Simulation summary

Task: estimate the DD-PBE0 on HSE06 geometries result for the Ti$_\text{Hf}$–Zr$_\text{Hf}$ pair in o-HfO$_2$ [Pca2$_1$, orthorhombic] (charge -2, spin 1, about C1 symmetry, nucleus: Ti with 7 O at 2.15 to 2.40 Å, part of the defect and with the most spin) (remark: not checked against measurements; the electron may be partly the host's own).
Answer: nuclear quadrupole coupling constant C$_Q$ of ⁴⁷Ti -25.6 MHz

Q: What does transition-state theory with Eckart tunneling on ωB97M-V//ωB97X-D3(BJ) give for the gas-phase ligand exchange Ru(Me-amd)2(CO)2 + SiH(CH3)3 → RuH(Me-amd)(CO)2 + Si(CH3)3(N(C(CH3)(NCH3))(CH3)) (Me-amd: N,N'-dimethylacetamidinate) (remark: not checked against measurements; part of the path wasn't followed, so the barrier may be higher)?
A: The log10 of the ratio of reaction rate to collision rate at 100 °C in the high-pressure limit is -19.9, the log10 of the ratio of reaction rate to collision rate at 200 °C in the high-pressure limit is -17.3, the log10 of the ratio of reaction rate to collision rate at 300 °C in the high-pressure limit is -15.7 and the log10 of the ratio of reaction rate to collision rate at 400 °C in the high-pressure limit is -14.4.

Q: What does DFT (r2SCAN) give for an O atom (bonded to 2 In and 1 Ga at 1.91 to 2.16 Å) in amorphous mixed oxide of indium, gallium and zinc in the atomic proportions 1:4:1 (defect-free, melt-quenched sample 4) (remark: such values missed their lab check; a learned potential made the glass)?
A: The nuclear quadrupole coupling constant C_Q of ¹⁷O is 3.69 MHz and the electric field gradient asymmetry parameter is 0.19.

Q: What does TASK on r2SCAN geometries give for InSb (F-43m) with S on 6.25% of the Sb sites (9.0×10²⁰ cm⁻³) (periodic array of neutral dopants, at the undoped r2SCAN+rVV10 lattice, no spin-orbit coupling) (remark: not checked against measurements)?
A: The height of the Fermi level above the conduction band bottom for rigid-band doping of the pure crystal to the same free-electron density is 1.122 eV and the electronic density of states at E$_F$ from the undoped band structure, rigidly filled with the same number of conduction electrons is 4.5e+21 per eV per cm³.

Q: What does RPBE give for an intact Si-N bond near the interface of nitrided SiO$_2$ on Si(001) (1.5 Å into the amorphous SiO2 from interface 1, total charge 0, reaction: Si-N + NH3 → Si-NH2 + H-N) (remark: one path at one site in one model; the bonds that change differ from those named; not checked against measurements)?
A: The initial-state energy relative to the isolated neutral site and gas-phase NH$_3$ is 2.24 eV, the energy of the transition state with respect to the neutral site plus free NH$_3$ is 2.99 eV and the FS energy referenced to the separated reactants, neutral site and gas-phase NH$_3$ is 2.69 eV.

Task: estimate the optB88-vdW on rev-vdW-DF2 geometries result for an ordered monolayer of the phosphonic acid C4H11O3P (R-PO(OH)2 → RPO3* + H2, R = butyl) on bare (110)-oriented RuAl surface (areal density 3.19 nm⁻², 2-molecule supercell) (remark: not checked against measurements; r2SCAN+rVV10's magnetism here may be an artefact; the molecules pull a cation off the surface, and may etch it).
Answer: energy of reaction per attached molecule starting from the unfunctionalised substrate and the gas (negative if downhill) -3.15 eV

Q: What does transition-state theory on r2SCAN+rVV10 with RPBE's prefactor give for a single Ni adatom on Ni(111) under 3% biaxial tensile strain (remark: not checked against measurements; only a scale, as the barrier is under 3 kT)?
A: The jump rate per path along the easiest diffusion direction at 100 °C is 1.5e+11 s⁻¹, the jump rate per path along the easiest diffusion direction at 250 °C is 3.3e+11 s⁻¹ and the jump rate per path along the easiest diffusion direction at 400 °C is 5.1e+11 s⁻¹.

Task: estimate the ωB97M-V/SMD//B3LYP-D4 with 12 explicit outer waters result for the solution-phase equilibrium H$_3$SiO$_4$⁻ + [La(H$_3$SiO$_4$)(H$_2$O)$_7$]²⁺ ⇌ [La(H$_3$SiO$_4$)$_2$(H$_2$O)$_6$]⁺ + H$_2$O (solvent: water) (ligand, in any protonation state: silicate) (remark: this method missed its lab check; the method's mean absolute error on like measurements is 2.5 log units).
Answer: log10 of the association constant at 25 °C 1.6 and standard Gibbs energy of reaction (Δ$_r$G°) at 25 °C -9.4 kJ mol⁻¹

Q: What does hybrid DFT (HSE06) give for interstitial F near the interface of amorphous HfO2 on amorphous In3GaZn2O8 (0.6 Å into the amorphous HfO2 from interface 2, bonded to 1 Hf at charge +1, bonded to 2 Hf at charge -1) (remark: one site in one model; a metastable level; includes a wider rearrangement of the stack; not converged with the cell's size; this method missed its lab check; includes rebonding)?
A: The charge transition level above the a-In$_3$GaZn$_2$O$_8$ VBM for 0 → -1, at the fixed geometry of the initial charge state is 2.60 eV, the lattice relaxation energy following the vertical 0 → -1 transition is 1.55 eV and the total mass-weighted displacement, 0/-1 is 4.7 amu^½ Å.

Q: What does ωB97M-V/C-PCM//B3LYP-D4 give for HF$_2$⁻-induced Si–Si cleavage of SiF$_3$-Si(OH)$_3$ in water (cluster model for Si) (3 additional explicit water molecules, 1 M etchant, associative mechanism) (remark: this method missed its lab check)?
A: The reactant-complex free energy at 25 °C, referenced to the free reactants is 0.8 kJ mol⁻¹, the ΔG(INT1, adduct) at 25 °C relative to separated reactants is -14.0 kJ mol⁻¹, the ΔG(separated reactants → TS2) for Si–F bond formation with transfer of H at 25 °C is 1.2 kJ mol⁻¹, the G$_{rel}$ of intermediate 2 (adduct, 25 °C, reference: reactants at infinite separation) is -6.4 kJ mol⁻¹, the free energy of the third TS referenced to infinitely separated reactants (Si–Si breaks) at 25 °C is 29.7 kJ mol⁻¹ and the free-energy change for forming the third intermediate (cleaved bond, new group at the reaction centre) from the separated reactants at 25 °C is 21.5 kJ mol⁻¹.

Task: estimate the DFT (PBEsol) result for ZrO$_2$:S in the polar Pca21 orthorhombic phase, 1.56% anion-site substitution (Zr$_{32}$O$_{63}$S cell at zero stress, coherent polarization reversal in which polar layers become spacers and vice versa) (remark: the same calculation in r2SCAN+rVV10 missed its lab check; the saddle didn't fully converge; real films switch at far lower fields).
Answer: intrinsic coercive field from the maximum slope of the switching path, forward 10.6 MV/cm and intrinsic switching field from the maximum slope of the energy path, backward 8.4 MV/cm

Q: What does DFT (r2SCAN) give for As on Si's site next to C on O's site in alpha-quartz SiO2 [P3221] (net spin 2 μB at charge +3 and 1 μB at charge +2, in a metastable form at charge +2) (remark: it has rearranged away from the named sites; one charge is never the lowest (negative U); the same atoms are lower as another defect; the spin is unsure; the pair isn't bound at some charges; an unsure charge correction; such values missed their lab check)?
A: The emission bandwidth at 0 K for electron capture by a center of charge +3 is 0.61 eV.

Q: What does hybrid DFT (HSE06) give for V_O with NH added, near the amorphous Al$_2$O$_3$/amorphous InGaZnO$_4$ interface (in the amorphous InGaZnO$_4$, 0.2 Å away from interface 1) (remark: one site in one model; the passivant doesn't stay bonded at the defect)?
A: The total spin moment in charge state +5 is 1 Bohr magnetons and the peak single-atom spin from Hirshfeld population analysis, on N, in the +5 charge state is 0.50 Bohr magnetons.

Task: estimate the PBEsol on HSE06 geometries result for Fe$_\text{La}$ in hexagonal La$_2$O$_3$ (charge +2, spin 7/2, about Cs symmetry, nucleus: La with 8 O at 2.35 to 2.85 Å, 4.2 Å from the atom with the most spin) (remark: not a gapped ground state in this method).
Answer: Voronoi spin population of the atom -0.007 electrons

Task: estimate the DD-PBE0 result for oxygen vacancy in amorphous In–Ga–Sn–O (In:Ga:Sn = 4:1:1) (remark: a learned potential made the glass; not checked against measurements; only 6 of 24 sites gave a value; in r2SCAN it would probably ionise first at most sites; a larger cell would probably lower r2SCAN's barrier at some sites).
Answer: σ of the lowest one-hop vacancy barrier over sites, charge 0 0.99 eV

Task: estimate the DFT (r2SCAN) result for an In atom (bonded to 5 O; 3.10 Å from the defect) at interstitial H (charge -1; as H on metal; nearest metals Ga at 1.6 Å, In at 2.3 Å, Ga at 3.0 Å, In at 3.1 Å and Ga at 3.2 Å) in amorphous In-Ga oxide (In:Ga = 1:5) (remark: not checked against measurements; a learned potential made the glass; usually not the lowest form at this charge; without the cell's charged background, about 0.2 eV higher per unit of positive charge; with the core hole its sign may differ).
Answer: initial-state chemical shift of the In 1s binding energy from its mean in the defect-free film -0.05 eV and initial-state indium 1s core-electron binding energy minus that of the same atom without the defect -0.01 eV

Task: estimate the DFT (r2SCAN) result for the V$_\text{Sn}$–H$_\text{i}$ pair in tetragonal SnO (charge -1, C1 but nearly Cs symmetry, atom: the defect's H, with 1 O as neighbours).
Answer: single-atom spring constant k$_{max}$ along the stiffest direction with all other atoms clamped 46.5 eV/Å², second-largest eigenvalue of the single-atom Hessian (all other atoms frozen) 2.01 eV/Å², lowest eigenvalue of the single-atom Hessian (all other atoms frozen) 1.80 eV/Å² and harmonic zero-point energy difference (H minus D) 87 meV

Task: estimate the rev-vdW-DF2//r2SCAN+rVV10 result for the reaction Cl(surface) + 1/2 F2(g) → F(surface) + 1/2 Cl2(g) on Ge(100)(2×1)-Cl (one Cl atop each dimer atom) with 1.6 F per nm² substituted for Cl (1.28 nm² supercell) (remark: r2SCAN+rVV10 missed its lab check on metals).
Answer: integral reaction energy at this coverage, averaged from zero coverage -1.47 eV

Q: What does DFT (PBEsol) give for interstitial B at the prismatic ⟨a⟩ edge dislocation in Ti [P63/mmc] (Burgers vector 1/3⟨11-20⟩, line along [0001], glide plane (1-100), one defect per 9.2 Å of line)?
A: The B nearest-neighbour distance at the dislocation core is 2.15 Å, the q_Löwdin(B) at the dislocation core is -1.08 e, the distance from the dislocation core center to the most stable site is 6.9 Å and the excess Voronoi cell volume at its preferred segregation site in the solute-free core is 4.0 %.

Q: What does hybrid DFT (HSE06) give for a regular Si-Si bond with added H and F near the interface of Si4O5N2 on Si(001) (1.0 Å deep in Si, measured from interface 1) (remark: one site in one model; a metastable level; its rebonding leaves an atom further out short of a bond; the defect moves or rebonds away from this site; this method missed its lab check)?
A: The +2/+1 trap level above the silicon valence band edge is 0.66 eV.

Task: estimate the ωB97M-V//ωB97X-D3(BJ) result for the gas-phase protolysis Al(CH3)2Cl + (CH3)2NNH2 → Al(CH3N(CH3)NH)(CH3)Cl + CH4.
Answer: enthalpy change from reactants to products at 298 K -110.8 kJ mol⁻¹, Gibbs free energy of reaction at 100 °C and 1 bar -93.1 kJ mol⁻¹, Gibbs free energy of reaction at 200 °C and 1 bar -88.6 kJ mol⁻¹, Gibbs free energy of reaction at 300 °C and 1 bar -84.1 kJ mol⁻¹ and Gibbs free energy of reaction at 400 °C and 1 bar -79.7 kJ mol⁻¹

Task: estimate the HSE06 on r2SCAN geometries result for an O vacancy holding one H (charge 0; as H on metal; the missing O was bonded to 3 Ga; nearest metals Ga at 1.5 Å, Ga at 2.0 Å, Ga at 3.0 Å, Ga at 3.2 Å and Ga at 3.3 Å) in a-Ga$_2$O$_3$ (remark: not checked against measurements; a learned potential made the glass; this form is never the stable one in HSE06).
Answer: rms width of the whole ESR spectrum from In, Ga and H hyperfine coupling 93.4 mT, root-mean-square width of the entire electron spin resonance spectrum arising from indium, gallium and hydrogen hyperfine interactions (neglecting the nucleus that broadens it most) 43.7 mT and spin-density participation ratio normalised to a cell of about 180 atoms 0.037

Task: estimate the LAK on r2SCAN geometries result for an O atom (bonded to 2 In and 2 Zn; 3.88 Å from the defect) at interstitial H (charge -1; as a hydroxyl; nearest metals Zn at 2.5 Å, In at 2.6 Å, In at 2.6 Å, In at 2.7 Å and In at 3.1 Å) in amorphous oxide of In and Zn in the atomic ratio 5:1 (remark: such values missed their lab check; a learned potential made the glass; it may ionize in a larger cell; metals trap two of the electrons, and in HSE06 such forms are almost never as stable as charge +1; includes a lasting rearrangement of the glass).
Answer: nuclear quadrupole coupling constant C_Q of ¹⁷O 3.41 MHz

Q: What does B3LYP-D4/C-PCM with no outer waters give for [Hf(C$_7$H$_4$O$_3$)(H$_2$O)$_6$]²⁺(aq) (square antiprismatic, singlet, ligand bound by 1 carboxyl O and 1 phenolic O; ligand, in any protonation state: salicylate)?
A: The largest harmonic vibrational wave number ν̃ is 3813 cm-1.

Task: estimate the rev-vdW-DF2 result for the dissociation of adsorbed CH$_3$OH into adsorbed CH$_2$OH and H on CH$_2$CHCH$_2$-precovered Rh(211) (2.8 CH$_2$CHCH$_2$ per nm²) (supercell area of 1.07 nm²) (remark: not checked against measurements).
Answer: reaction energy at infinite separation of the adsorbed species -0.04 eV

Q: What does HSE06 on r2SCAN geometries give for an O atom (bonded to 2 In and 1 Ga at 1.82 to 2.19 Å) in amorphous mixed oxide of indium, gallium and zinc in the atomic proportions 5:1:3 (defect-free, melt-quenched sample 5) (remark: such values missed their lab check; a learned potential made the glass)?
A: The nuclear quadrupole coupling constant C_Q of ¹⁷O is 2.93 MHz.

Task: estimate the r2SCAN with a full core hole result for an O atom (of a hydroxyl; neighbours In at 2.23 Å (which has 6 O), In at 2.26 Å (5 O); H at 0.971 Å; 0.97 Å from the defect) at interstitial H (charge +1; as a hydroxyl; nearest metals In at 2.6 Å, In at 2.6 Å, In at 2.8 Å, Ga at 2.8 Å and Ga at 3.0 Å) in amorphous oxide of In and Ga in the atomic ratio 2:1 (1 eV broadening, energies calibrated against the measured ZnO peak) (remark: not checked against measurements; a learned potential made the glass).
Answer: O K-edge XAS peak cross-section (1st of 3 peaks) 1.24 Mb, oxygen K-edge photoabsorption cross section at peak 2 of 3 1.20 Mb and O K-edge absorption cross section at the 3rd of 3 peaks 0.38 Mb

Q: What does DFT (r2SCAN) give for an O atom (bonded to 2 Ga and 1 Zn at 1.81 to 1.95 Å) in amorphous In-Ga-Zn oxide (In:Ga:Zn = 3:2:1) (defect-free, quenched sample 7) (remark: such values missed their lab check; a learned potential made the glass)?
A: The nuclear quadrupole coupling constant C_Q of ¹⁷O is 4.80 MHz and the electric field gradient asymmetry parameter is 0.29.

Task: estimate the harmonic transition-state theory on optB88-vdW//rev-vdW-DF2 result for N$_2$H$_4$* → NH$_2$NH* + H* on Ru(10$\bar{1}$5) precovered with 8.9 O/nm² (supercell area of 1.35 nm²) (remark: the same calculation in rev-vdW-DF2 missed its lab check on clean surfaces' barriers; the layer rearranges into a higher form than its reference, and a lower one may exist; the search may have missed a lower arrangement of the layer; any barrier to entering the layer is left out).
Answer: log₁₀ of the reaction probability per gas-surface collision at 300 °C, without blocking by the layer 0.0

Q: What does DFT (r2SCAN) give for a Zn atom (bonded to 4 O; 3.05 Å from the defect) at an O vacancy holding two H (charge +2; as one H on metal and a hydroxyl; the missing O was bonded to 2 In and 1 Ga; nearest metals Ga at 1.8 Å, In at 2.1 Å, In at 2.5 Å, Ga at 2.9 Å and Zn at 3.1 Å) in amorphous In-Ga-Zn oxide (In:Ga:Zn = 2:3:1) (remark: not checked against measurements; a learned potential made the glass; without the cell's charged background, about 0.2 eV higher per unit of positive charge; with the core hole its sign may differ)?
A: The initial-state chemical shift of the Zn 1s binding energy from its mean in the defect-free film is 0.39 eV and the initial-state zinc 1s core-electron binding energy minus that of the same atom without the defect is 0.26 eV.

Q: What does G0W0@ωB97X-D3(BJ)//ωB97X-D3(BJ) give for gaseous SiOBr2 (name: dibromooxosilicon)?
A: The binding energy of occupied level 1 counted down from the HOMO, degenerate levels counted once is 11.1 eV, the binding energy of occupied level 2 counted down from the HOMO, degenerate levels counted once is 11.5 eV, the binding energy of occupied level 3 counted down from the HOMO, degenerate levels counted once is 11.9 eV, the binding energy of occupied level 4 counted down from the HOMO, degenerate levels counted once is 12.1 eV, the binding energy of occupied level 5 counted down from the HOMO, degenerate levels counted once is 12.4 eV and the binding energy of occupied level 6 counted down from the HOMO, degenerate levels counted once is 13.3 eV.

Q: What does DFT (r2SCAN) give for an O atom (bonded to 4 Zn at 1.97 to 2.03 Å) in amorphous oxide of In and Zn in the atomic ratio 1:5 (defect-free, melt-quenched sample 3) (remark: such values missed their lab check; a learned potential made the glass)?
A: The nuclear quadrupole coupling constant C_Q of ¹⁷O is -2.26 MHz and the electric field gradient asymmetry parameter is 0.56.